According to LAK on r2SCAN geometries, an O atom (bonded to 3 In and 1 Zn; 3.25 Å from the defect) at an O vacancy (charge +2; the missing O was bonded to 1 In, 1 Ga and 1 Zn; nearest metals Ga at 1.7 Å, Zn at 2.4 Å, In at 2.9 Å, Zn at 3.1 Å and In at 3.6 Å) in amorphous InGaZnO<sub>4</sub> quenched at 270 K/ps (remark: such values missed their lab check; a learned potential made the glass; the structure isn't a minimum in HSE06; the sign means little, as η is near 1) has a C_Q(¹⁷O) of 3.54 MHz.